Crystal, System, Method, Remark, Result
gas-phase ion-pair formation e⁻ + OiPr → iPr⁺ + O⁻ + e⁻, parent molecule: isopropoxyl radical, ωB97M-V//ωB97X-D3(BJ), not checked against measurements, thermochemical threshold energy at 0 K 9.74 eV
3C-SiC (F-43m) with Bi on 6.25% of the Si sites (3.0×10²¹ cm⁻³), "periodic array of neutral dopants, at the undoped r2SCAN lattice, no spin-orbit coupling", HSE06 on r2SCAN geometries, not checked against measurements, number of free electrons per dopant 1; theoretical band gap of the undoped host 2.223 eV
tetragonal rutile O2Sn, "Ca at the Sn position (Ca(Sn)), defect charge of -2", r2SCAN, -, distance from Ca to O (the 2 nearest O) 2.20 Å; stretching force constant between Ca and O (the 2 nearest O) 6.0 eV/Å²; distance from Ca to O (the 3rd to 6th nearest O) 2.25 Å; stretching force constant between Ca and O (the 3rd to 6th nearest O) 4.6 eV/Å²
bare anatase TiO2(101), "ordered monolayer of the sulfonic acid C18H38O3S (R-SO3H → RSO3* + H*, R = octadecyl, H* on a surface anion), 2.58 molecules per nm², 1 per cell", BEEF-vdW on rev-vdW-DF2 geometries, not checked against measurements, "reaction energy per molecule (from the uncoated surface and the gas, negative if favourable) -2.61 eV"
the Σ33 (225)[1-10] symmetric tilt grain boundary in rock-salt TiN, -, RPBE, not checked against measurements, work of separation 1.96 J/m²
Co(0001) (clean surface), "reaction Ru(tmm)(CO)3 → Ru(tmm)(CO)2* + CO* (Ru(tmm)(CO)3 = tricarbonyl(trimethylenemethane)ruthenium) at a full inhibitor layer of (dimethylamino)trimethylsilane (bound by SiMe3(NMe2) → SiC5H14N* + ½ H2; 2.0 per nm²), surface cell area 1.47 nm², p = 10 Pa", transition-state theory on optB88-vdW//r2SCAN+rVV10, "not checked against measurements; from a constrained structure, not a true saddle; the inhibitors move aside, over an unknown barrier; the top may be a constrained point on the way into the layer; with estimated vibrations", "log10 of the net rate per site in s⁻¹, ignoring competing reactions (150 °C) 2.9; log10 of the net rate per site in s⁻¹, ignoring competing reactions (250 °C) 1.9; log10 of the net rate per site in s⁻¹, ignoring competing reactions (350 °C) 1.2"
the gas-phase reaction CF3CHO → CF3 + HCO, -, a collision-limit estimate on ωB97M(2)//PBE0-D3(BJ) with Lindemann falloff, not checked against measurements, "log10 of an upper bound on the rate constant in s⁻¹ (300 °C, in 100 Pa of N2) -13.8"
a-In–Ga–Zn–O with cation ratio In:Ga:Zn = 5:1:6, "O atom (bonded to 1 In and 3 Zn; 1.61 Å from the defect) at interstitial H (charge -1; as a hydroxyl; nearest metals In at 2.2 Å, Zn at 2.4 Å, Zn at 2.5 Å, In at 2.5 Å and In at 2.9 Å)", r2SCAN, "such values missed their lab check; a learned potential made the glass; metals trap two of the electrons, and in HSE06 such forms are almost never as stable as charge +1; includes a lasting rearrangement of the glass", quadrupole coupling C_Q of ¹⁷O -0.70 MHz; field-gradient asymmetry η 0.41